DFT results

orthorhombic VWSe$_4$ (space group Cmmm), lattice fixed to that of NbWSe$_4$; PBEsol; mean distance to the nearest neighbour: 2.487 Å; mean distance from the V site to its 6 nearest neighbours: 2.499 Å
VSn3S8, sheet, +1.5% biaxial strain in its plane; PBEsol (remark: doubtful: the cells may be in different spin or electronic states, so their differences needn't come from the stated change); density of states within about 0.2 eV of the Fermi level: 0.324 states/eV per atom; spin polarisation near the Fermi level: 88.87 %; largest spin moment on one atom: 0.751 μB; energy relative to the unstrained cell: -1.371 meV/atom
trigonal Zr$_2$SSe$_2$Te (space group P3m1), +2% uniaxial strain parallel to [1$\bar{1}$00]; PBE+D3(BJ); lattice constant a: 3.729 Å; lattice constant c: 25.13 Å; density: 5.564 g/cm³; mean distance to the nearest neighbour: 2.691 Å; shortest distance from Te to its first shell of neighbours: 2.915 Å; longest distance from Te to its first shell of neighbours: 2.941 Å
orthorhombic Sr$_2$SnTiO$_6$ (space group Pmm2); PBEsol; mean electron mass: 1.12 m_e
tetragonal Hg$_2$BrI (space group I4mm), biaxially strained by +2% in the (110) plane; LDA; hole mass (harmonic mean over directions): 0.470 m_e; energy relative to the unstrained cell: 6.415 meV/atom; mean in-plane stress, positive in tension: 1.589 GPa
monoclinic ScInAl$_4$N$_6$ (space group Cm), biaxially strained by -1.5% in the (010) plane; PET-MAD-S 1.6 (machine-learned potential); energy relative to the unstrained cell: 5.281 meV/atom; mean in-plane stress, positive in tension: -4.767 GPa
orthorhombic AuSn$_8$Sb (space group C222), biaxially strained by +0.75% in the (001) plane; PBE; density of states within about 0.2 eV of the Fermi level: 0.494 states/eV per atom; energy relative to the unstrained cell: 0.626 meV/atom; mean in-plane stress, positive in tension: 0.459 GPa
monoclinic Sc$_3$GaAl$_2$N$_6$ (space group Cm), sheared by +2.25% between the [100] and [001] axes; PBEsol; hole mass (harmonic mean over directions): 1.534 m_e; energy relative to the unstrained cell: 1.978 meV/atom; shear stress: 2.315 GPa